Relaxed structures from a DFT study of Si on Zr's site next to a vacancy of O in ZrO2 (P21/c); at a 3-fold site of O

They can include metastable forms, forms that only their symmetry keeps from distorting, and reference structures, such as a clean host or a free molecule. Many lattices were held, and may come from another functional. Learned potentials proposed many of the starting structures, and made any amorphous part.

A supercell with the defect (47 O, 1 Si and 23 Zr atoms, charge -1, net moment 1 μB), relaxed in r2SCAN:
71
Lattice="-6.0151 5.2249 5.2704 -6.0151 -5.2249 5.2704 3.43 0 10.5114" pbc="T T T"
O -3.453 0.923 3.453
Zr -1.774 -0.244 3.757
Zr -4.691 -2.838 4.172
Zr -4.675 2.409 4.18
O -2.961 -1.745 4.462
O -1.126 1.281 5.166
O -5.767 -1.273 5.383
O -0.636 -1.272 5.389
O -5.812 3.941 5.386
O -3.947 -3.514 6.145
O -3.931 1.773 6.113
Zr -2.189 -2.396 6.403
Zr -2.159 2.854 6.404
Zr -5.096 0.224 6.785
Zr 0.014 0.229 6.808
O -3.381 -0.86 7.068
O -6.584 -3.875 7.828
O -6.688 1.326 7.777
O -1.6 1.331 7.787
O -6.203 -1.341 7.995
O -1.063 -1.297 8.03
O -6.225 3.861 8.026
O -9.512 0.902 8.708
O -4.373 0.858 8.721
O 0.768 0.933 8.67
Zr -7.79 -0.22 8.982
Zr -2.62 -0.21 9.009
Zr 2.452 -0.213 8.988
Zr -5.559 -2.798 9.447
Zr -5.582 2.348 9.436
O -3.77 -1.853 9.613
O -3.88 3.582 9.696
O -9.013 -1.645 9.83
O -7.137 1.25 10.402
O -1.981 1.294 10.396
O -6.604 -1.287 10.561
O -1.497 -1.222 10.638
O -4.78 -3.516 11.281
O -4.76 1.74 11.287
O 0.422 1.684 11.308
Zr -3.02 -2.436 11.614
Zr -3.036 2.862 11.626
Zr -11.207 0.192 11.992
Zr -0.811 0.244 12.025
Zr -5.98 0.216 12.088
O -4.183 -0.847 12.296
O 0.903 -0.891 12.36
O -4.278 4.348 12.354
O -9.456 -0.876 12.524
O -7.42 1.447 12.984
O -2.356 1.363 13.023
O -2.432 -3.885 13.081
O -6.9 -1.439 13.116
O -1.875 -1.357 13.273
O -1.964 3.899 13.319
O -5.16 0.893 13.94
Si -9.495 -0.238 14.124
Zr -3.471 -0.222 14.224
Zr -6.467 -2.732 14.674
Zr -6.45 2.328 14.685
O -4.673 -1.702 14.987
O -4.73 3.507 14.999
O -2.791 1.264 15.645
O -2.858 -3.952 15.666
O -7.885 1.376 15.83
O -7.415 -1.38 16.046
O -5.545 1.621 16.566
Zr -3.926 -2.377 16.875
Zr -3.953 2.807 16.877
Zr -6.883 0.207 17.299
O -5.134 -0.932 17.651

A supercell with the defect (47 O, 1 Si and 23 Zr atoms, charge -1, net moment 1 μB), relaxed in HSE06:
71
Lattice="-6.0151 5.2249 5.2704 -6.0151 -5.2249 5.2704 3.43 0 10.5114" pbc="T T T"
O -3.441 0.94 3.433
Zr -1.777 -0.245 3.757
Zr -4.688 -2.839 4.176
Zr -4.67 2.407 4.181
O -2.971 -1.728 4.48
O -1.117 1.283 5.163
O -5.779 -1.275 5.391
O -0.649 -1.271 5.396
O -5.823 3.941 5.393
O -3.937 -3.53 6.129
O -3.918 1.751 6.091
Zr -2.19 -2.39 6.402
Zr -2.165 2.85 6.403
Zr -5.094 0.225 6.788
Zr 0.02 0.232 6.811
O -3.393 -0.879 7.09
O -6.57 -3.867 7.825
O -6.678 1.327 7.771
O -1.589 1.328 7.781
O -6.218 -1.334 8
O -1.073 -1.289 8.038
O -6.24 3.865 8.034
O -9.503 0.92 8.689
O -4.364 0.877 8.7
O 0.78 0.951 8.651
Zr -7.797 -0.221 8.98
Zr -2.622 -0.208 9.008
Zr 2.452 -0.212 8.984
Zr -5.581 2.343 9.438
Zr -5.567 -2.785 9.457
O -3.788 -1.827 9.64
O -3.898 3.589 9.713
O -9.022 -1.633 9.844
O -7.127 1.249 10.394
O -1.969 1.301 10.388
O -6.617 -1.291 10.566
O -1.514 -1.211 10.647
O -4.768 -3.535 11.26
O -4.75 1.722 11.27
O 0.431 1.671 11.288
Zr -3.022 -2.433 11.612
Zr -3.039 2.862 11.625
Zr -11.208 0.194 11.991
Zr -0.806 0.25 12.026
Zr -5.975 0.217 12.095
O -4.194 -0.864 12.321
O 0.892 -0.904 12.378
O -4.288 4.331 12.373
O -9.478 -0.902 12.529
O -2.345 1.362 13.016
O -7.396 1.465 12.972
O -2.422 -3.888 13.078
O -6.91 -1.443 13.115
O -1.887 -1.356 13.284
O -1.975 3.899 13.326
O -5.15 0.906 13.926
Si -9.502 -0.249 14.119
Zr -3.474 -0.224 14.226
Zr -6.464 -2.729 14.675
Zr -6.441 2.33 14.686
O -4.684 -1.683 15.006
O -4.74 3.526 15.018
O -2.778 1.266 15.638
O -2.848 -3.95 15.663
O -7.864 1.397 15.839
O -7.422 -1.383 16.058
O -5.528 1.606 16.548
Zr -3.933 -2.373 16.873
Zr -3.959 2.811 16.877
Zr -6.878 0.212 17.3
O -5.146 -0.947 17.669

A supercell with the defect (47 O, 1 Si and 23 Zr atoms, charge -1, net moment 1 μB), relaxed in PBEsol:
71
Lattice="-6.0151 5.2249 5.2704 -6.0151 -5.2249 5.2704 3.43 0 10.5114" pbc="T T T"
O -3.447 0.923 3.446
Zr -1.77 -0.25 3.758
Zr -4.694 -2.846 4.173
Zr -4.674 2.399 4.179
O -2.965 -1.743 4.467
O -1.125 1.281 5.167
O -5.77 -1.273 5.383
O -0.639 -1.272 5.389
O -5.816 3.942 5.383
O -3.945 -3.52 6.14
O -3.925 1.765 6.104
Zr -2.189 -2.391 6.402
Zr -2.159 2.86 6.402
Zr -5.1 0.231 6.786
Zr 0.013 0.236 6.804
O -3.388 -0.868 7.076
O -6.579 -3.869 7.827
O -6.687 1.331 7.776
O -1.597 1.33 7.785
O -6.209 -1.336 7.996
O -1.066 -1.299 8.028
O -6.223 3.866 8.026
O -9.509 0.904 8.704
O -4.366 0.865 8.711
O 0.771 0.935 8.664
Zr -7.79 -0.222 8.982
Zr -2.619 -0.216 9.007
Zr 2.453 -0.221 8.985
Zr -5.58 2.346 9.435
Zr -5.568 -2.793 9.454
O -3.778 -1.843 9.625
O -3.88 3.58 9.706
O -9.012 -1.65 9.825
O -7.133 1.25 10.403
O -1.977 1.291 10.395
O -6.608 -1.285 10.564
O -1.499 -1.223 10.638
O -4.773 -3.52 11.275
O -4.752 1.732 11.281
O 0.426 1.684 11.302
Zr -3.016 -2.429 11.615
Zr -3.032 2.866 11.627
Zr -11.217 0.195 11.987
Zr -0.81 0.251 12.025
Zr -5.98 0.225 12.089
O -4.19 -0.856 12.306
O 0.902 -0.893 12.365
O -4.283 4.343 12.359
O -9.469 -0.885 12.514
O -7.424 1.445 12.987
O -2.351 1.361 13.023
O -2.428 -3.885 13.081
O -6.909 -1.435 13.119
O -1.877 -1.359 13.274
O -1.967 3.897 13.32
O -5.156 0.898 13.936
Si -9.466 -0.231 14.126
Zr -3.47 -0.231 14.223
Zr -6.469 -2.741 14.671
Zr -6.451 2.326 14.686
O -4.677 -1.701 14.989
O -4.736 3.51 15.004
O -2.79 1.262 15.644
O -2.859 -3.953 15.664
O -7.889 1.372 15.825
O -7.414 -1.381 16.049
O -5.546 1.621 16.561
Zr -3.925 -2.369 16.874
Zr -3.953 2.813 16.876
Zr -6.885 0.212 17.301
O -5.137 -0.929 17.651

A supercell with the defect (47 O, 1 Si and 23 Zr atoms, charge -1, net moment 1 μB), relaxed in RPBE:
71
Lattice="-6.0151 5.2249 5.2704 -6.0151 -5.2249 5.2704 3.43 0 10.5114" pbc="T T T"
O -3.464 0.903 3.475
Zr -1.77 -0.247 3.76
Zr -4.69 -2.844 4.17
Zr -4.679 2.403 4.18
O -2.946 -1.768 4.442
O -1.135 1.278 5.169
O -5.755 -1.268 5.375
O -0.624 -1.273 5.385
O -5.804 3.943 5.379
O -3.949 1.801 6.141
O -3.964 -3.489 6.173
Zr -2.187 -2.401 6.405
Zr -2.16 2.864 6.407
Zr -5.098 0.227 6.784
Zr 0.01 0.231 6.804
O -3.363 -0.834 7.039
O -6.596 -3.879 7.829
O -6.697 1.33 7.782
O -1.611 1.335 7.789
O -6.187 -1.349 7.989
O -1.051 -1.31 8.023
O -6.207 3.864 8.023
O -4.381 0.837 8.745
O -9.521 0.879 8.734
O 0.758 0.921 8.684
Zr -7.78 -0.228 8.983
Zr -2.618 -0.217 9.006
Zr 2.449 -0.22 8.988
Zr -5.545 -2.819 9.435
Zr -5.575 2.352 9.436
O -3.747 -1.886 9.575
O -3.866 3.587 9.682
O -9.003 -1.663 9.814
O -7.144 1.248 10.409
O -1.992 1.287 10.398
O -6.588 -1.288 10.559
O -1.484 -1.231 10.632
O -4.777 -3.516 11.283
O 0.415 1.696 11.326
O -4.766 1.756 11.303
Zr -3.014 -2.438 11.61
Zr -3.034 2.869 11.623
Zr -11.211 0.194 11.992
Zr -0.813 0.245 12.025
Zr -5.984 0.218 12.082
O 0.915 -0.877 12.344
O -4.175 -0.84 12.268
O -4.272 4.361 12.339
O -9.439 -0.838 12.512
O -7.455 1.422 12.998
O -2.365 1.364 13.024
O -2.438 -3.882 13.079
O -6.9 -1.431 13.123
O -1.863 -1.361 13.266
O -1.955 3.896 13.314
O -5.168 0.88 13.951
Si -9.481 -0.195 14.133
Zr -3.468 -0.228 14.219
Zr -6.473 -2.733 14.671
Zr -6.461 2.316 14.683
O -4.664 -1.718 14.966
O -4.725 3.489 14.981
O -2.804 1.26 15.647
O -2.869 -3.955 15.665
O -7.91 1.342 15.809
O -7.41 -1.372 16.032
O -5.566 1.64 16.587
Zr -3.92 -2.375 16.872
Zr -3.953 2.81 16.877
Zr -6.887 0.204 17.3
O -5.124 -0.92 17.634
